Calculated properties

optPBE-vdW run on manganese aluminum (#221), +1.6% biaxial strain in the (110) plane, other dimensions held (remark: without LO-TO splitting) finished: highest zone-center phonon = 318 cm-1
LDA run on TiTa2VC3 (#160) finished: density of states within about 0.2 eV of the Fermi level = 0.627 states/eV per atom